Compound, Theory, Remark, Result, lab value
PtAl₂ contact to β-Ga₂O₃ (001), r2SCAN with HSE06 band edges, this method failed its lab check, electron injection barrier -0.02 eV; hole injection barrier 4.20 eV, -
Sr₄As₂O (001) (I4/mmm) covered by Au (111) (Fm3̄m), r2SCAN+rVV10 with HSE06 band edges, this method failed a lab check: a barrier's change between two metals on one substrate, electron injection barrier 0.85 eV; hole injection barrier 0.90 eV, -
P63/m Nb3Se4(10-10) on Pnma Sr3SiO(100), r2SCAN+rVV10 with HSE06 band edges, this method failed a lab check: a barrier's change between two metals on one substrate, electron injection barrier 0.75 eV; hole injection barrier -0.06 eV, -
1L WSi₂N₄/Pt (110) interface, r2SCAN+rVV10 with HSE06 band edges, "this method failed a lab check: a barrier's change between two contacts, against spectra", electron injection barrier 1.048 eV; hole injection barrier 1.646 eV, -
R-3m HgIn(11-20) on Aea2 Si2CN4(100), r2SCAN+rVV10 with HSE06 band edges, this method failed a lab check: a barrier's change between two metals on one substrate, electron injection barrier 3.40 eV; hole injection barrier 2.37 eV, -
Pm-3m LaMg(100) on R-3m Sr2NI(10-11), r2SCAN+rVV10 with HSE06 band edges, this method failed a lab check: a barrier's change between two metals on one substrate, electron injection barrier 0.17 eV; hole injection barrier 2.63 eV, -
1L WS₂ covered by amorphous Si₀.₉Sc₀.₁O₁.₉₅, r2SCAN with hybrid band edges, a learned potential made the glass; this method failed its lab check, electron barrier height 2.662 eV; hole barrier height 4.376 eV, -
ZnTiO₃ (101̄4) (ilmenite structure) covered by Pt (111), r2SCAN+rVV10 with HSE06 band edges, -, electron injection barrier 2.16 eV, -
Pnnm CuSe2(010) on R-3c IrF3(10-14), r2SCAN+rVV10 with HSE06 band edges, this method failed a lab check: a barrier's change between two metals on one substrate, electron injection barrier 2.41 eV; hole injection barrier 0.82 eV, -
HfO₂ (1̄11) (baddeleyite structure) covered by TiN (001), r2SCAN+rVV10 with HSE06 band edges, -, electron injection barrier 1.41 eV, TiN on HfO2: Schottky barrier for electrons 2.6 eV (polycrystalline ALD film)
Sc₂Te₃ (001) (Fddd) covered by Co₂MnSi (110) (Fm3̄m), r2SCAN+rVV10 with HSE06 band edges, this method failed a lab check: a barrier's change between two metals on one substrate, electron injection barrier 0.11 eV; hole injection barrier 0.22 eV, -
TiAl₂ contact to ZnTe (110), r2SCAN with HSE06 band edges, this method failed its lab check, electron injection barrier 1.16 eV; hole injection barrier 0.80 eV, -
ScNiGa₂ contact to c-BN (001), r2SCAN with HSE06 band edges, this method failed its lab check, electron injection barrier 3.69 eV; hole injection barrier 2.09 eV, -
La₂Pd₂O₅ (111) (P4₂/m) covered by MoP₂ (021) (Cmc2₁), r2SCAN+rVV10 with HSE06 band edges, this method failed a lab check: a barrier's change between two metals on one substrate, electron injection barrier 0.94 eV; hole injection barrier 1.92 eV, -
amorphous Al1O1.29N0.14 on monolayer MoSe2, r2SCAN with hybrid band edges, a learned potential made the glass; this method failed its lab check, electron barrier height 1.577 eV; hole barrier height 3.103 eV, -
LaPt₂ contact to diamond (100), r2SCAN with HSE06 band edges, this method failed its lab check, electron injection barrier 3.98 eV; hole injection barrier 1.31 eV, -